| crystal | space group | case | theory | remark | me* [m_0] |
|---|---|---|---|---|---|
| TaNbO5 | I4mm | at 4 GPa | DFT-PBEsol | - | 0.38 |
| La2AlTaO7 | Cmmm | - | DFT-PBE | - | 0.28 |
| ZrSiC2 | R3m | - | DFT (LDA) | - | 0.49 |
| Ge2SiN4 | R3m | - | DFT-PBEsol | - | 0.37 |
| In2PI | R3m | at 0.5 GPa | PBE+D3 | doubtful | 0.39 |
| CaSnPbCl6 | P312 | under biaxial strain of +2.4% in the (0001) plane, other dimensions fixed | DFT-PBE | - | 0.67 |
| InGaPAs | P-4m2 | - | LAK | - | 0.07 |
| InGaO3 | R-3 | uniaxial strain ∥ [1-100]: -1.6% | DFT-PBEsol | - | 0.17 |
| Ga3PAs2 | P3m1 | - | WC | - | 0.05 |
| YSc2GaN4 | P4/mmm | biaxially strained by +1.5% in the (001) plane | DFT-PBE | - | 0.25 |
| LiMg5O3F5 | R3m | - | DFT-PBEsol | - | 0.47 |
| ScInAlN3 | C2/c | - | DFT-PBE | - | 0.23 |
| Ni4SiGeO8 | F-43m | -4.5% biaxial strain in the (001) plane, other dimensions held | DFT-PBE | doubtful | 0.85 |
| thortveitite-type In2Ge2O7 | C2/m | - | DFT-PBE | - | 0.22 |
| BaHfSi3O9 | P-6c2 | +1.6% biaxial strain in the (0001) plane, other dimensions held | DFT-PBEsol | - | 0.55 |
| In3GaSe3S | P3m1 | biaxially strained by -1.5% in the (0001) plane | PBE+D4 | - | 0.11 |
| Pb2ZrSnO6 | P4mm | uniaxial strain ∥ [001]: -2.4% | DFT-PBE | - | 0.33 |
| In2Al3As5 | R3m | biaxially strained by -1.5% in the (0001) plane | DFT-PBEsol | - | 0.06 |
| Ba2SrSeO6 | R-3 | using the Ba2SrWO6 cell parameters | DFT-PBEsol | - | 0.47 |
| MgSn5O6 | P4mm | biaxially strained by +1.2% in the (001) plane | revPBE+D3 | - | 0.34 |
| In3Al2GaS6 | - | 2D sheet | DFT-PBEsol | - | 0.48 |
| WSeTe | P-6m2 | biaxially strained by +1.5% in the (0001) plane | DFT (LDA) | - | 0.43 |
| KAgSnF6 | F-43m | - | DFT-PBEsol | - | 0.51 |
| TiPtS2Se2 | P2/m | - | rev-vdW-DF2 | doubtful: the gap is so narrow that the bands may be inverted | 0.32 |
| Si2N2O | Cmc21 | - | DFT-PBEsol | - | 0.46 |
| Al2PAs | R3m | - | r2SCAN+D3(BJ) | - | 0.32 |
| hexagonal MoTe2 | - | at 1 GPa | r2SCAN+rVV10 | - | 0.48 |
| ScBiSb2Te6 | - | 2D sheet | DFT-r2SCAN | - | 0.26 |
| CdHgZn2S4 | P3m1 | - | r2SCAN+D3(BJ) | - | 0.14 |
| LiAu7O4 | C2/m | - | DFT-PBEsol | - | 2.02 |
| Sr2PbO4 | Pbam | - | RPBE | - | 0.39 |
| ordered inverse spinel Mg2TiO4 | - | biaxially strained by -4.5% in the (001) plane | DFT (LDA) | - | 2.67 |